crystal  space group  system  method  remark  ΔE_sub [eV]
3R-silver indium oxide  -  Zn_{Ag}, 1/7 substitution  GGA-PBEsol  -  -0.71
Al3GaZn2O8  R-3m  Cu_{Zn}, 1/4 substitution  PBE+D3(BJ)  doubtful: it includes the strain energy of another functional's geometry  2.54
beta-TaNO  P21/c  Mo substituting for Ta, 1 in 8  r²SCAN+rVV10  doubtful: it includes the strain energy of another functional's geometry  3.44
silver aluminum selenide (AgAlSe2)  I2_12_12_1  Pb_{Ag}, -1.5% biaxial strain in the (100) plane, 1/8 doping  GGA-PBE  -  1.42
InGa3Al2N6  P-4m2  Hg substituting for In, 1 in 4  revPBE  doubtful: it includes the strain energy of another functional's geometry  1.90
Ga2NAs  R3m  C substituting for N, 1 in 7  MACE-MPA-0 (machine-learned potential)  -  1.55
AlGaO3  R3c  Hg_{Ga}, 1/8 substitution  PET-OMat-S (machine-learned potential)  -  5.72
CaInAl2As  P3m1  Zn substituting for Al (4-fold site), 1 in 12  GGA-PBE  -  -0.05
BAl3As4  Amm2  Ge_{B}, 1/4 substitution  PET-OMAD-S+D3(BJ) (machine-learned potential)  -  -1.12
europium hexaboride (EuB6)  Pm-3m  Sr_{Eu}, 1/4 substitution  r²SCAN  doubtful: it includes the strain energy of another functional's geometry  0.23
KO  P-62m  N substituting for O (site 1 of 2), 1 in 18  GGA-PBE  -  3.19
silver tetrafluoroaurate (AgAuF4)  Fmmm  Pb_{Ag}, 1/4 substitution  r²SCAN+D3(BJ)  doubtful: it includes the strain energy of another functional's geometry  -2.78
AlNaSi  P4/nmm  Ga_{Si}, 1/8 substitution  revTPSS  doubtful: it includes the strain energy of another functional's geometry  0.24
Zr2Hf3S9Se  Cm  P_{S} (site 4 of 9), 1/18 substitution  MACE-MPA-0+D3(BJ) (machine-learned potential)  -  2.34
Hf3CN2  P-3m1  O_{N}, 1/8 substitution  GGA-PBEsol  -  -1.11
AlCdTi4C2  P-6m2  Zn_{Al}, 1/4 substitution  GGA-PBE  -  0.71
lanthanum yttrium oxide (LaYO3)  P3m1  Pb_{Y}, 1/6 substitution  SevenNet-0 (machine-learned potential)  -  6.35
GeSSe  C2  Ga_{Ge}, 1/12 substitution  GGA-PBEsol  -  0.25
Zn2STe  R3m  Al substituting for Zn (next to 3 S and 1 Te), 1 in 14  PET-OMat-S (machine-learned potential)  -  0.41
Zr2TaNbN4  Pmm2  Ti substituting for Nb, 1 in 4  GGA-PBEsol  -  -0.84
Ge2Sn  P3m1  In substituting for Sn (site 2 of 2), 1 in 8  revTPSS  doubtful: it includes the strain energy of another functional's geometry  0.39
Ge3Si  P3m1  In_{Ge} (site 5 of 6), 1/24 substitution  SevenNet-l3i5 (machine-learned potential)  -  0.61
ZrNCl  -  Br substituting for Cl in a sheet, 1 in 8  MACE-MPA-0 (machine-learned potential)  -  0.37
Ge2SbAuTe5  P3m1  Bi substituting for Ge (site 1 of 2), 1 in 8  rVV10  -  -0.15
Ge3Si3N8  Imm2  O_{N} (site 4 of 4), 1/16 substitution  GGA-PBEsol  doubtful: it includes the strain energy of another functional's geometry  -0.73
PbSn  R-3m  In substituting for Pb, 1 in 16  PET-OMat-S (machine-learned potential)  -  -0.09
wurtzite GaAs  P63mc  Sn substituting for Ga, 1 in 24  PET-OMat-S (machine-learned potential)  -  0.80
In2ScYN4  R-3m  Hf_{Sc}, 1/4 substitution  GGA-PBEsol  -  1.04
Cu2ZnSiSe4  I-4  Ga substituting for Zn, 1 in 4  SevenNet-l3i5 (machine-learned potential)  -  0.39
Nb2W  P-3m1  substitutional vanadium on the W site, +1% (0001) biaxial strain ({111} of the parent cubic lattice), 1 out of 9 replaced  GGA-PBE  -  0.36
Li3Au  Fm-3m  Ag_{Au}, 1/8 substitution  SevenNet-l3i5 (machine-learned potential)  -  0.97
silver diphosphide (AgP2)  P2_1/c  Ge_{P} (5-fold site), 1/16 substitution  PET-OMat-S (machine-learned potential)  -  0.31